formula & symmetry & theory & result & measured \\
\hline
Ba$_{3}$Pd$_{3}$In & Cmcm & DFT (r2SCAN) & interband contribution to ε$_{2}$ at 0.5 eV 73; interband contribution to ε$_{2}$ at 0.75 eV 39; interband contribution to ε$_{2}$ at 1 eV 27; interband contribution to ε$_{2}$ at 1.25 eV 20; interband contribution to ε$_{2}$ at 1.5 eV 15; interband contribution to ε$_{2}$ at 2 eV 11 & - \\
ZrRu2 & P63/mmc & DFT (r2SCAN) & Zr-site V$_{zz}$ 0.03 ×10²¹ V/m² & - \\
Rh2CuAl3 & Cmmm & DFT (r2SCAN) & enthalpy of formation -0.8 eV per atom & - \\
Na4CeTb3S8 & R-3m & DFT (r2SCAN) & density of states effective mass for electrons 0.80 m₀; N$_{c}$ at room temperature 1.8e+19 cm⁻³; separation between the lowest conduction band and the next one of the same spin 0.00 eV; E$_{CBM}$(opposite spin) − E$_{CBM}$ 0.04 eV; density-of-states mass m$_{d}$* for holes 18 m₀; N$_{V}$ (300 K) 2e+21 cm⁻³ & - \\
WMo$_{5}$ & C2/m & DFT (r2SCAN) & bulk modulus B$_{0}$ 281 GPa & - \\
CoNiRh & P21/m & DFT (r2SCAN) & Co magnetic moment 2.13 Bohr magnetons; Ni magnetic moment 0.91 Bohr magnetons; Rh magnetic moment 0.83 Bohr magnetons & - \\
C$_{16}$H$_{14}$N$_{2}$O$_{3}$ & P$\bar{1}$ & r2SCAN+rVV10 shifted to the HSE06 gap & static index of refraction (electronic only) 1.79; electronic part of the relative permittivity (ε$_{el}$) 3.19; refractive index n (λ = 589 nm) 1.84; long-wavelength Δn 0.244; optical anisotropy Δn (589 nm) 0.292; Abbe coefficient 18 & - \\
ZnFeSnO4 & P4122 & r2SCAN+U & zinc 3d occupation number per atom 9.9; Zn 3d-band center vs. VBM (occupied states) -5.65 eV; iron 3d occupation number per atom 6.2; Fe 3d-band center vs. VBM (occupied states) -3.53 eV; tin 5s occupation number per atom 0.6; Sn 5s-band center vs. VBM (occupied states) -7.97 eV & - \\
BaSc$_{4}$Zn$_{5}$ & P4/mmm & DFT (r2SCAN) & barium 5p occupation number per atom 6.0; barium 5p band centre (filled states only, Fermi level at zero) -14.13 eV; scandium 3d occupation number per atom 2.2; scandium 3d band centre (filled states only, Fermi level at zero) -1.51 eV; zinc 3d occupation number per atom 9.9; zinc 3d band centre (filled states only, Fermi level at zero) -7.21 eV & - \\
CuNb$_{2}$O$_{6}$ (copper niobate) & C2/m & r2SCAN+U & T$_{MFA}$ 19 K; Weiss temperature -13 K; magnon energy bandwidth 12 meV; speed of the fastest magnons 7.8 km s⁻¹; magnon velocity (minimum) 0.39 km s⁻¹ & - \\
TiNbWIr & F$\bar{4}$3m & DFT (r2SCAN) & average Bader volume of Ti 9.2 Å³; average Bader volume of Nb 13.0 Å³; average Bader volume of W 19.0 Å³; average Bader volume of Ir 21.9 Å³ & - \\
BaIn$_{2}$Se$_{2}$S$_{2}$ & Cccm & r2SCAN+rVV10 & S NQCC (absolute value) 16.0 MHz; position of the highest-frequency peak in the sulfur NQR spectrum 8.37 MHz & - \\
YNi4CuSn2 & R-3m & DFT (r2SCAN) & average Bader volume of Y 15.8 Å³; average Bader volume of Ni 14.9 Å³; average Bader volume of Cu 11.5 Å³; average Bader volume of Sn 18.9 Å³ & - \\
K$_{2}$TiF$_{6}$ (potassium hexafluorotitanate(IV)) & P$\bar{3}$m1 & DFT (r2SCAN) & E$_{hull}$ 0.0 meV/atom; E$_{coh}$ 4.83 eV per atom; crystal density 3.08 g/cm^3 & density 3.012 g/cm³ (trigonal) \\
cubic yttrium(III) oxide & - & DFT (r2SCAN) & energy separation between the two highest valence bands 0.00 eV & - \\
Zr$_{6}$Pd$_{16}$Al$_{7}$ & Fm$\bar{3}$m & DFT (r2SCAN) & Zr-site V$_{zz}$ 5.51 ×10²¹ V/m²; quadrupole asymmetry parameter for zirconium 0.00; Zr NQCC (absolute value) 23.5 MHz; position of the highest-frequency peak in the zirconium NQR spectrum 7.04 MHz & - \\